First-principles data

1. inverse spinel NFO (space group P4122, No. 91): r2SCANh maximum on-site magnetic moment 3.93 Bohr magnetons, saturation magnetic polarisation Js 0.33 T, energy gain of the FM state over the most stable alternative spin configuration -225 meV per magnetic atom; vs experimental value: NiFe2O4 (inverse spinel, Fd-3m): ordered moment 4.86 μB (for Fe, tetrahedral A site, neutron diffraction); NiFe2O4 (spinel, Fd-3m): saturation magnetisation 0.339 T (290 K)
2. CsKCu4F12 (space group I-4m2, No. 119): DFT-r2SCAN maximum on-site magnetic moment 0.98 Bohr magnetons, saturation magnetic polarisation Js 0.00 T, energy gain of the FM state over the most stable alternative spin configuration -45 meV per magnetic atom
3. Ni3Fe6TeO15 (space group R3c, No. 161): r2SCAN+U maximum on-site magnetic moment 3.93 Bohr magnetons, energy gain of the FM state over the most stable alternative spin configuration -158 meV per magnetic atom
4. Bi2VO4 (space group I4/mmm, No. 139): r2SCAN+U+rVV10 maximum on-site magnetic moment 1.75 Bohr magnetons, saturation magnetic polarisation Js 0.00 T, unsigned degree of spin polarisation at EF 0.00 %, energy gain of the FM state over the most stable alternative spin configuration -7 meV per magnetic atom
5. Mn2PtAl (space group Pmn21, No. 31): DFT-r2SCAN maximum on-site magnetic moment 3.80 Bohr magnetons, saturation magnetic polarisation Js 0.05 T, unsigned degree of spin polarisation at EF 7 %, energy gain of the FM state over the most stable alternative spin configuration -194 meV per magnetic atom
6. Ti2VTeSe4 (space group P-1): r2SCAN+rVV10 maximum on-site magnetic moment 2.17 Bohr magnetons, saturation magnetic polarisation Js 0.00 T, unsigned degree of spin polarisation at EF 0.00 %, energy gain of the FM state over the most stable alternative spin configuration -50 meV per magnetic atom
7. HfNb3Mn4Ge4 (space group P-62m, No. 189): DFT (LDA) (remark: the magnetic order is undecided) maximum on-site magnetic moment 1.25 Bohr magnetons, saturation magnetic polarisation Js 0.00 T, unsigned degree of spin polarisation at EF 1 %, energy gain of the FM state over the most stable alternative spin configuration -33 meV per magnetic atom
8. BiCu3O4 (space group Ibam): r2SCAN+rVV10 maximum on-site magnetic moment 0.51 Bohr magnetons, saturation magnetic polarisation Js 0.00 T, energy gain of the FM state over the most stable alternative spin configuration -74 meV per magnetic atom
9. BaCr2RuO6 (space group P2/m, No. 10): r2SCAN+U maximum on-site magnetic moment 2.42 Bohr magnetons, saturation magnetic polarisation Js 0.08 T, energy gain of the FM state over the most stable alternative spin configuration -31 meV per magnetic atom
10. Cu2Co3O5 (space group P-3m1, No. 164): r2SCAN+U (remark: the magnetic order is undecided) maximum on-site magnetic moment 2.32 Bohr magnetons, saturation magnetic polarisation Js 0.57 T, unsigned degree of spin polarisation at EF 100 %, energy gain of the FM state over the most stable alternative spin configuration 0.0 meV per magnetic atom
11. K2NiF4-type Sr2MnO4: r2SCAN+U maximum on-site magnetic moment 2.55 Bohr magnetons, saturation magnetic polarisation Js 0.00 T, energy gain of the FM state over the most stable alternative spin configuration -57 meV per magnetic atom; vs experimental value: ordered moment 2.42 μB (K2NiF4 type, for Mn, along c, neutron diffraction)
12. Ni2HfO5 (space group P21/c, No. 14): r2SCAN+U (remark: the magnetic order is undecided) maximum on-site magnetic moment 1.23 Bohr magnetons, saturation magnetic polarisation Js 0.27 T, unsigned degree of spin polarisation at EF 100 %, energy gain of the FM state over the most stable alternative spin configuration 1 meV per magnetic atom
13. Cu2NiTeO5 (space group P-1, No. 2): r2SCAN+U maximum on-site magnetic moment 1.68 Bohr magnetons, saturation magnetic polarisation Js 0.00 T, energy gain of the FM state over the most stable alternative spin configuration -3.5 meV per magnetic atom
14. Ti3Si (space group Cmcm, No. 63): DFT-r2SCAN maximum on-site magnetic moment 0.64 Bohr magnetons, saturation magnetic polarisation Js 0.00 T, unsigned degree of spin polarisation at EF 0.00 %, energy gain of the FM state over the most stable alternative spin configuration -20.8 meV per magnetic atom
15. Mn2VS3 (space group Cm, No. 8): r2SCAN+rVV10 maximum on-site magnetic moment 4.02 Bohr magnetons, saturation magnetic polarisation Js 0.00 T, energy gain of the FM state over the most stable alternative spin configuration -196 meV per magnetic atom
16. V3NiSb5 (space group P1, No. 1): r2SCAN+rVV10 maximum on-site magnetic moment 2.15 Bohr magnetons, saturation magnetic polarisation Js 0.00 T, unsigned degree of spin polarisation at EF 0.00 %, energy gain of the FM state over the most stable alternative spin configuration -191 meV per magnetic atom
17. NiFeHfO5 (space group Pc, No. 7): r2SCAN+U maximum on-site magnetic moment 3.86 Bohr magnetons, saturation magnetic polarisation Js 0.00 T, energy gain of the FM state over the most stable alternative spin configuration -108 meV per magnetic atom
18. AgTaSb2Te6 (space group P-3, No. 147): r2SCAN+rVV10 (remark: the magnetic order is undecided) maximum on-site magnetic moment 0.37 Bohr magnetons, saturation magnetic polarisation Js 0.00 T, unsigned degree of spin polarisation at EF 0.00 %, energy gain of the FM state over the most stable alternative spin configuration -4 meV per magnetic atom
19. IrV2O7 (space group P-1): r2SCAN+rVV10 maximum on-site magnetic moment 0.43 Bohr magnetons, saturation magnetic polarisation Js 0.07 T, unsigned degree of spin polarisation at EF 99 %, energy gain of the FM state over the most stable alternative spin configuration 11 meV per magnetic atom
20. Mn3Al2C (space group P4132): DFT-PBEsol maximum on-site magnetic moment 1.49 Bohr magnetons, saturation magnetic polarisation Js 0.87 T, unsigned degree of spin polarisation at EF 14 %, energy gain of the FM state over the most stable alternative spin configuration 47 meV per magnetic atom
21. MgMn2Te3 (space group P63/mcm, No. 193): r2SCAN+rVV10 maximum on-site magnetic moment 4.40 Bohr magnetons, saturation magnetic polarisation Js 0.00 T, energy gain of the FM state over the most stable alternative spin configuration -115 meV per magnetic atom
22. V3CoGaN (space group P213, No. 198): DFT-r2SCAN maximum on-site magnetic moment 1.23 Bohr magnetons, saturation magnetic polarisation Js 0.27 T, unsigned degree of spin polarisation at EF 14 %, energy gain of the FM state over the most stable alternative spin configuration 22 meV per magnetic atom
23. LaNi3Tc4O12 (space group Im-3, No. 204): DFT-r2SCAN maximum on-site magnetic moment 1.51 Bohr magnetons, saturation magnetic polarisation Js 0.00 T, unsigned degree of spin polarisation at EF 0.00 %
24. Zn2Nb2Se5 (space group P1, No. 1): r2SCAN+rVV10 (remark: the magnetic order is undecided) maximum on-site magnetic moment 1.13 Bohr magnetons, saturation magnetic polarisation Js 0.02 T, unsigned degree of spin polarisation at EF 27 %, energy gain of the FM state over the most stable alternative spin configuration 3 meV per magnetic atom